[hybrid DFT (HSE06)] Sr3CoC3N3 (0001) (space group No. 176), 5.3-Å-thick slab: calculated band gap = 0.71 eV
[hybrid DFT (HSE06)] ZrPt7Si2 (1 0 0) (space group No. 139), 7.9-Å-thick slab: calculated band gap = 0.00 eV
[MACE-MPA-0+D3(BJ) (machine-learned potential)] Hf2TiSnS8 (space group No. 12): B_0 = 46 GPa
[hybrid DFT (HSE06)] Au3Ge2 (0 1 0) (space group No. 2), 10.5-Å-thick slab (remark: doubtful: it includes the strain energy of another functional's geometry): surface energy γ = 0.51 J/m2
[hybrid DFT (HSE06)] K2LiGaAs2 (1 1 0) (space group No. 64), 4.8-Å-thick slab: mean nearest-neighbour (NN) spacing = 2.692 angstrom, film thickness measured between the outermost atomic centers = 4.367 angstrom, shortest interatomic distance = 2.318 angstrom
[TM] RuO2 (space group Pa-3), N substituting for O, 1 in 32: N(E) within ~0.4 eV of E_F = 0.550 states/eV per atom
[rev-vdW-DF2] SnSSe (space group P63mc), sheet, 4 layers (remark: doubtful): electron affinity (EA) = 6.40 eV
[DFT (r2SCAN)] Y2ScGaN (space group No. 123), neutral Ga-on-Sc antisite (GaSc), supercell size: 30 atoms, reference: pure elements: formation energy E_f = 1.68 eV
[hybrid DFT (HSE06)] Ca2YLu3O8 (space group Cm): calculated band gap = 4.72 eV
[MACE-MPA-0 (machine-learned potential)] Sc2Mn2Ga2C (1 0 0) (space group No. 12), 4.3-Å-thick slab: surface energy γ = 1.71 J/m2
[DFT (PBEsol)] Y4PdAg2Ga (10-10) (space group No. 166), 4.3-Å-thick slab: vacuum work function = 3.17 eV
[SevenNet-l3i5 (machine-learned potential)] Pb6STe5 (space group P-3m1), Cu substituting for Pb (site 2 of 3), 1 in 24: energy of substitution = 1.13 eV
[DFT (r2SCAN)] ScHfPd4Ga2 (space group P-6m2), Zr substituting for Hf, 1 in 4: N(E) within ~0.4 eV of E_F = 0.516 states/eV per atom
[DFT (r2SCAN)] SnGeSb4Te8 (space group No. 6), neutral Sb vacancy (VSb) (site 3 of 4), supercell size: 28 atoms, reference: pure elements (remark: doubtful: it includes the strain energy of another functional's geometry): formation energy E_f = 0.80 eV
[SevenNet-l3i5 (machine-learned potential)] Cs2SnCl2I2 (space group I4/mmm), (100) surface, 5.5 Å film: surface energy γ = 0.05 J/m2
[DFT (PBEsol)] InSn2Br5 (space group No. 69), Zn atom occupying an In lattice site (ZnIn), 1 in every 4 substituted (remark: doubtful): net spin magnetic moment per cell = 1 μB